{"formula": "KNaSb2O4", "sg": "C2, monoclinic", "xc": "r²SCAN+D3(BJ)-ATM", "conduction-band effective mass [m_0]": 0.74}
{"formula": "Sn2Bi2Te5", "sg": "P-3m1, trigonal", "xc": "mBEEF", "conduction-band effective mass [m_0]": 0.15}
{"formula": "CsNaCdSnS4", "sg": "I-4, tetragonal", "xc": "PBEsol", "conduction-band effective mass [m_0]": 0.28}
{"formula": "La2YF3At6", "sg": "Cm, monoclinic", "xc": "LDA", "remark": "doubtful", "conduction-band effective mass [m_0]": 0.87}